With HSE06, we obtain for a Sr atom occupying a Hf lattice site neighboring a W atom occupying a Hf lattice site in m-HfO₂ (charge +1, spin 1/2, about C1 symmetry, nucleus: Hf with 7 O at 2.02 to 2.24 Å, 3.08 Å from the atom with the most spin) (remark: this charge is never the stable one) a net spin on the atom (in its Voronoi cell) of -0.005 electrons and a net d spin on the atom (in its PAW sphere) of -0.004 electrons.